LuAg (Pm-3m): theory against experiment

Band gap. Calculations give 0.00 eV with PBE+D3(BJ), 0.00 eV with WC, 0.00 eV with DFT-LDA, 0.00 eV with SCAN, 0.00 eV with GGA-PBEsol, 0.00 eV with GGA-PBE, 0.00 eV with r²SCAN and 0.00 eV with vdW-DF-cx. In the lab it is 0 eV (B2 (CsCl type), a metal, no gap).

Lattice constant a. Calculations give 3.562 Å with GGA-PBE and 3.504 Å with GGA-PBEsol. Measurements give 3.54 Å (CsCl type, 298 K).